[HSE06 on r²SCAN geometries] underdense amorphous InGaZnO4 of density 4.75 g/cm³, In atom (bonded to 5 O; 3.79 Å from the defect) at interstitial H (charge -1; as H on metal; nearest metals Ga at 1.6 Å, In at 2.6 Å, Zn at 2.7 Å, In at 3.4 Å and Ga at 3.6 Å) (remark: such values missed their lab check, which had only other elements; a learned potential made the glass; usually not the lowest form at this charge): quadrupole coupling constant C_Q of ¹¹⁵In = 338 MHz